We ran HSE06 on the (201) surface of La5O2NS4 (C2/m) (ending in S over N, from the bulk band edges) and found that its ionization potential is 5.13 eV. We ran r2SCAN on the (001) surface of CaBiO3 (P21/c) (CaO-terminated, with CaO beneath, from the bulk band edges) and found that its ionization potential is 4.08 eV. We ran HSE06 on the (01-12) surface of Ba2LaFe3O9 (P-3m1) (terminated by half a plane of O, with LaFeO beneath, from the bulk band edges) and found that its ionization potential is 5.35 eV. When the (010) surface of LiInW2O8 (C2/c) (terminated by 4 O, with In beneath, from the bulk band edges) is calculated with r2SCAN, the ionization potential is 7.57 eV. We ran HSE06 on the (001) surface of Ba2Mn2As2O (C2/m) (ending in Ba over As, from the bulk band edges) and found that its ionization potential is 3.39 eV. When the (100) surface of LaTiF7 (P21/c) (F-terminated, with TiF4 beneath, from the bulk band edges) is calculated with HSE06, the ionization potential is 11.33 eV. When the (100) surface of La2NiO4 (P42/ncm) (terminated by half a plane of O, with O beneath, from the bulk band edges) is calculated with r2SCAN+U, the ionization potential is 5.02 eV. When the (101) surface of Ba8Bi4OF2 (I4/mmm) (BaO-terminated, with Ba beneath, from the bulk band edges) is calculated with HSE06, the ionization potential is 2.38 eV. We ran r2SCAN on the (010) surface of Ba2LaAg5S6 (C2/m) (Ba2LaAg5S6-terminated, with Ba2LaAg5S6 beneath, from the bulk band edges) and found that its ionization potential is 4.59 eV. When the (0001) surface of NaInO2 (R-3m) (terminated by half a plane of Na, with O beneath, from the bulk band edges) is calculated with HSE06, the ionization potential is 3.24 eV. We ran HSE06 on the (11-1) surface of AgPtF5 (C2/c) (Ag-terminated, with F beneath, from the bulk band edges) and found that its ionization potential is 7.62 eV. When the (111) surface of ScRhTe (F-43m) (ending in Te over Rh, from the bulk band edges) is calculated with r2SCAN, the ionization potential is 4.95 eV. We ran HSE06 on the (001) surface of NiSn(SO4)2 (C2/m) (ending in half a plane of Sn over O, from the bulk band edges) and found that its ionization potential is 7.05 eV. When the (001) surface of NbO(PO4) (P4/n) (ending in O (out of NbO) over Nb (out of NbO) and 4 O, from the bulk band edges) is calculated with HSE06, the ionization potential is 10.16 eV. When the (101) surface of CdGa2SnAs4 (I-42m) (terminated by half a plane of Cd, with As beneath, from the bulk band edges) is calculated with r2SCAN+rVV10, the ionization potential is 4.83 eV. When the (111) surface of Ba3Ga2N4 (Pnna) (Ba-terminated, with Ga and N beneath, from the bulk band edges) is calculated with r2SCAN, the ionization potential is 2.14 eV. When the (110) surface of MgAl4O7 (C2/c) (O-terminated, with Al beneath, from the bulk band edges) is calculated with HSE06, the ionization potential is 7.98 eV. We ran r2SCAN on the (100) surface of CaPdF4 (I4/mcm) (terminated by 2 F, with CaPd beneath, from the bulk band edges) and found that its ionization potential is 6.94 eV. We ran HSE06 on the (100) surface of CrO(SeO4) (P-1) (terminated by half a plane of O, with Se, O, half a plane of O and O beneath, from the bulk band edges) and found that its ionization potential is 9.57 eV. We ran r2SCAN+rVV10 on the (001) surface of RbGd2CuSe4 (Cmcm) (RbCuSe-terminated, with Se beneath, from the bulk band edges) and found that its ionization potential is 4.11 eV. When the (011) surface of open-framework Si (Si24) (Cmcm) (ending in Si over Si and Si, from the bulk band edges) is calculated with r2SCAN, the ionization potential is 4.81 eV. Experiment gives Si (phase not stated) an ionisation energy of 5.15 eV (single crystal, cleaved surface, high-resistivity range, photoelectric threshold). We ran r2SCAN on the (001) surface of KCuAlF6 (Pnma) (terminated by 2 F, with F beneath, from the bulk band edges) and found that its ionization potential is 7.51 eV. When the (101) surface of UO2(SeO3) (P21/m) (terminated by 2 O, with 2 O and O beneath, from the bulk band edges) is calculated with HSE06, the ionization potential is 8.58 eV. We ran HSE06 on the (001) surface of Ca(H2PO4)2·H2O (P-1) (H-terminated, with H and O beneath, from the bulk band edges) and found that its ionization potential is 8.49 eV.